Within rev-vdW-DF2//r2SCAN+rVV10, the reaction Zr(CH3COO)* + F* + CH3COOH(g) → Zr(CH3COO)2* + HF(g) at a top Zr atom (originally bonded to 6 F; already out on the surface, 6.4 Å from its lattice site) on fluorinated monoclinic ZrO2(-111), with 18.0 F per nm² (in a rebuilt form of the surface, 1.33 nm² cell) (remark: not checked against measurements; the surface has many rebuilt forms, and lower ones may exist; the surface is metastable, as it has a lower form) is found to have a ligand-uptake reaction energy of -0.24 eV. Within HSE06-D3(BJ)//r2SCAN+rVV10, the reaction Sn* + TMEDA(g) → Sn(TMEDA)* (TMEDA = tetramethylethylenediamine) at a top Sn atom (originally bonded to 5 O and 1 F) on fluorinated (110) surface of rutile SnO2 bearing 9.3 F atoms per nm² (1.29 nm² surface cell) (remark: not checked against measurements; a state may be metastable; its electronic state is in doubt; sensitive to the slab's thickness) is found to have a ligand-uptake reaction energy of 0.12 eV. The reaction Pd* + Cl* + CH3OH(g) → Pd(OCH3)* + HCl(g) at a top Pd atom (originally bonded to 4 Cl) on α-PdCl2(110) (1.55 nm² cell) was studied in rev-vdW-DF2//r2SCAN+rVV10 (remark: not checked against measurements), where its ligand-uptake reaction energy equals 0.56 eV. Within HSE06-D3(BJ)//r2SCAN+rVV10, the reaction Sc(OCH3)2* + F* + CH3OH(g) → Sc(OCH3)3* + HF(g) at a top Sc atom (originally bonded to 6 F) on ScF3(100) at its sixfold site (1.62 nm² cell) (remark: not checked against measurements) is found to have a ligand-uptake reaction energy of 0.52 eV. Within r2SCAN+rVV10, the reaction Ti(SCH3)2* + CH3SH(g) → Ti(SCH3)3* + H* (on O) at a top Ti atom (originally bonded to 5 O) on clean TiO2(110) (rutile) (1.15 nm² surface cell) (remark: not checked against measurements; a state may be metastable; sensitive to the slab's thickness) is found to have a ligand-uptake reaction energy of -0.40 eV. The reaction La(N2H4)* + N2H4(g) → La(N2H4)2* at a top La atom (originally bonded to 8 Cl) on LaCl3 (10-10) (1.96 nm² surface cell) was studied in r2SCAN+rVV10 (remark: not checked against measurements; a state may be metastable), where its ligand-uptake reaction energy equals -0.83 eV. The reaction Hf(NH2)* + F* + NH3(g) → Hf(NH2)2* + HF(g) at a top Hf atom (originally bonded to 6 F) on HfF4 (100) (1.52 nm² surface cell) was studied in ωB97M-V//r2SCAN+rVV10 (remark: not checked against measurements), where its ligand-uptake reaction energy equals 0.86 eV. The reaction Cu* + Cl* + HBr(g) → CuBr* + HCl(g) at a top Cu atom (originally bonded to 3 Cl) on CuCl (110) (1.60 nm² surface cell) was studied in r2SCAN+rVV10 (remark: not checked against measurements; the whole slab distorted, so it may not be the real surface), where its ligand-uptake reaction energy equals -0.24 eV. The reaction InI2* + F* + HI(g) → InI3* + HF(g) at a top In atom (originally bonded to 3 O and 3 F) on fluorinated bixbyite In2O3(111), with 3.4 F per nm² (1.78 nm² cell) was studied in rev-vdW-DF2//r2SCAN+rVV10 (remark: not checked against measurements; a state may be metastable), where its ligand-uptake reaction energy equals -0.33 eV. The reaction NiCl2* + CO(g) → NiCl2(CO)* at the added Ni atom (originally bonded to 3 Ni) on Ni(111) + adatom (1.30 nm² surface cell) was studied in r2SCAN+rVV10 (remark: not checked against measurements; a state may be metastable), where its ligand-uptake reaction energy equals -1.87 eV. The reaction Zn* + F* + H2O(g) → Zn(OH)* + HF(g) at a top Zn atom (originally bonded to 5 F) on ZnF2 (110) (1.65 nm² surface cell) was studied in rev-vdW-DF2//r2SCAN+rVV10 (remark: not checked against measurements), where its ligand-uptake reaction energy equals -0.03 eV.